First-principles data

- MgSiO3 post-perovskite, uniaxial ε_[010] = +2%, ε⊥ = 0: SCAN+rVV10 E(ε) − E(0) 4.071 meV/atom, uniaxial stress (+ tensile, − compressive) 8.613 GPa
- wurtzite CdSe (space group P63mc), +2% biaxial strain in the (10-10) plane: mBEEF E(ε) − E(0) 4.312 meV/atom, ⟨σ∥⟩ (tension positive) 1.385 GPa
- Y3ScO6 (space group R-3, No. 148), -1% [11-20] uniaxial strain: PBEsol E(ε) − E(0) 0.818 meV/atom, uniaxial stress (+ tensile, − compressive) -1.886 GPa
- Cs2SrPb2Se4 (space group C2/m, No. 12), (001) biaxial strain, ε = -0.5%: r2SCAN+rVV10 E(ε) − E(0) 0.249 meV/atom, ⟨σ∥⟩ (tension positive) -0.223 GPa
- Cd4ZnS4Se (space group R3m, No. 160), (0001) biaxial strain, ε = +2.4%: PBEsol E(ε) − E(0) 8.840 meV/atom, ⟨σ∥⟩ (tension positive) 2.404 GPa
- ScNbO4 (space group Cmc21, No. 36), +2.4% biaxial strain parallel to (001), zero out-of-plane strain: PET-MAD-S 1.6 (machine-learned potential) E(ε) − E(0) 13.35 meV/atom, ⟨σ∥⟩ (tension positive) 6.611 GPa
- delafossite RhPdO2, -1% [11-20] uniaxial strain: PET-OMat-S (machine-learned potential) E(ε) − E(0) 0.506 meV/atom, uniaxial stress (+ tensile, − compressive) -1.289 GPa
- CsRbNaAlH6 (space group F-43m, No. 216), (001) biaxial strain, ε = +0.5%: AM05 E(ε) − E(0) 0.100 meV/atom, ⟨σ∥⟩ (tension positive) 0.216 GPa
- ordered Si1.5Ge0.5C3 (space group Cm, No. 8), (100) biaxial strain, ε = +0.75%: PBEsol E(ε) − E(0) 1.693 meV/atom, ⟨σ∥⟩ (tension positive) 3.559 GPa
- Ba2H3Br (space group P-3m1, No. 164), sheared by +1.5% between the [11-20] and [1-100] axes: r2SCAN E(ε) − E(0) 0.323 meV/atom, σ_shear 0.316 GPa
- AgCuGa2Te3S (space group Cm, No. 8), +3% biaxial strain parallel to (001), zero out-of-plane strain: r2SCAN E(ε) − E(0) 16.39 meV/atom, ⟨σ∥⟩ (tension positive) 3.090 GPa
- chalcopyrite AgAlS2, +2.4% biaxial strain parallel to (110), zero out-of-plane strain: r2SCAN E(ε) − E(0) 11.21 meV/atom, ⟨σ∥⟩ (tension positive) 3.420 GPa
- ordered Ba0.5Ca0.5F (space group R-3m, No. 166), uniaxial ε_[11-20] = +1.6%, ε⊥ = 0: CAM-B3LYP E(ε) − E(0) 0.502 meV/atom, uniaxial stress (+ tensile, − compressive) 1.059 GPa
- Sn2GeSi (space group P-4m2), -1.5% biaxial strain in the (001) plane: PBEsol E(ε) − E(0) 4.006 meV/atom, ⟨σ∥⟩ (tension positive) -1.490 GPa
- 2H-ScCuO2 (space group P63/mmc, No. 194), -3% [1-100] uniaxial strain: SevenNet-0 (machine-learned potential) E(ε) − E(0) 5.230 meV/atom, uniaxial stress (+ tensile, − compressive) -4.306 GPa
- Hg2Zn3Se4Te (space group R3m), +1% biaxial strain in the (0001) plane: Stillinger-Weber (force field) E(ε) − E(0) 1.850 meV/atom, ⟨σ∥⟩ (tension positive) 1.131 GPa
- Mg2NbPd3 (space group P4/mmm, No. 123), (100) biaxial strain, ε = +2%: N12 (remark: doubtful) E(ε) − E(0) 8.712 meV/atom
- Mg2TiO4 (space group P-3m1, No. 164), sheared by +1.5% between the [1-100] and [0001] axes: MACE-MPA-0 (machine-learned potential) E(ε) − E(0) 0.295 meV/atom, σ_shear 0.540 GPa
- TiPt6Pd (space group P4/mmm), -2% biaxial strain in the (001) plane: EAM (force field) E(ε) − E(0) 8.072 meV/atom, ⟨σ∥⟩ (tension positive) -4.224 GPa
- Cu2InGaS4 (space group I-4, No. 82), -0.75% [110] uniaxial strain: r2SCAN E(ε) − E(0) 0.304 meV/atom, uniaxial stress (+ tensile, − compressive) -0.662 GPa
- BaSrSn2N4 (space group I-4, No. 82), -0.5% [110] uniaxial strain: PBEsol E(ε) − E(0) 0.039 meV/atom, uniaxial stress (+ tensile, − compressive) -0.143 GPa
- Mn2Ge (space group P63/mmc, No. 194), sheared by +3% between the [0001] and [11-20] axes: MACE-MPA-0 (machine-learned potential) E(ε) − E(0) 1.373 meV/atom, σ_shear 1.123 GPa
- InAl2N3 (space group P3m1, No. 156), uniaxial ε_[0001] = +2%, ε⊥ = 0: WC E(ε) − E(0) 5.367 meV/atom, uniaxial stress (+ tensile, − compressive) 7.310 GPa
- MgZn3O4 (space group Cmmm), -1.6% uniaxial strain along [100]: PBEsol E(ε) − E(0) 1.734 meV/atom, uniaxial stress (+ tensile, − compressive) -3.490 GPa
- Al2Se2Te (space group I41md, No. 109), -1.5% [100] uniaxial strain: PET-OMAD-S (machine-learned potential) E(ε) − E(0) 1.167 meV/atom, uniaxial stress (+ tensile, − compressive) -0.880 GPa
- Mg2Si2PSbAs2 (space group C2, No. 5), (001) biaxial strain, ε = +1.5%: r2SCAN E(ε) − E(0) 3.767 meV/atom, ⟨σ∥⟩ (tension positive) 1.644 GPa
- Ga2Al2PAs3 (space group Fmm2, No. 42), +1.5% biaxial strain parallel to (001), zero out-of-plane strain: PBEsol E(ε) − E(0) 5.060 meV/atom, ⟨σ∥⟩ (tension positive) 2.367 GPa
- Cd4S2SeTe (space group R3m, No. 160), +1.5% [1-100] uniaxial strain: r2SCAN E(ε) − E(0) 0.925 meV/atom, uniaxial stress (+ tensile, − compressive) 0.698 GPa
- MgLaCu2 (space group Fm-3m, No. 225), +3.6% biaxial strain parallel to (111), zero out-of-plane strain: PET-OMAD-S (machine-learned potential) E(ε) − E(0) 17.01 meV/atom, ⟨σ∥⟩ (tension positive) 3.613 GPa
- HfZr2SiC4 (space group P3m1, No. 156), (11-20) biaxial strain, ε = -0.75%: SevenNet-l3i5+D3(BJ) (machine-learned potential) E(ε) − E(0) 1.042 meV/atom, ⟨σ∥⟩ (tension positive) -1.469 GPa
- ScInAl2N4 (space group P-4m2), +0.8% biaxial strain in the (001) plane: r2SCAN E(ε) − E(0) 0.876 meV/atom, ⟨σ∥⟩ (tension positive) 1.516 GPa
- AlBP2 (space group P-4m2, No. 115), -0.5% [110] uniaxial strain: PBEsol E(ε) − E(0) 0.174 meV/atom, uniaxial stress (+ tensile, − compressive) -0.620 GPa